AlBCu₄Ga₂S₈ (No. 5), under biaxial strain of -1% in the (001) plane by MACE-MPA-0 (machine-learned potential) → volume 17.5 Å³ per atom
Ga₂SrYZn₂ (No. 164) by PBEsol → volume 21.7 Å³ per atom